DFT results

When a Si–Si defect pair (Si_{Al}–Si_{Al}) in 2H-aluminum nitride (minimum-energy configuration at every charge state) is calculated with DD-r2SCAN (remark: the pair may not be bound; not checked against measurements), the relaxation volume (charge +2, Fermi level at the valence band top) is -6.2 Å³, the relaxation volume (charge +2, Fermi level at the conduction band bottom) is 7.9 Å³, the slope of the formation energy with tensile biaxial strain in the (001) plane (charge +2, Fermi level at the valence band top) is 340 meV/%, the slope of the formation energy with tensile strain under uniaxial stress along [100] (charge +2, Fermi level at the valence band top, minimum over orientations) is 121 meV/% and the slope of the formation energy with tensile strain under uniaxial stress along [100] (charge +2, Fermi level at the valence band top, maximum over orientations) is 122 meV/%.